Computed values

r2SCAN+rVV10 with HSE06 band edges run on ordered Hg0.25Cd0.75Te (space group P-43m, no. 215), V(Hg) (remark: further charges may be stable) finished: emission width at 300 K (electron capture at charge -1) = 0.33 eV
r2SCAN with HSE06 band edges run on Ca2Al2Hf2O9 (calcium aluminum hafnium oxide) (space group Pbcn, no. 60), Mg(Al) finished: emission width at 300 K (electron capture at charge 0) = 0.76 eV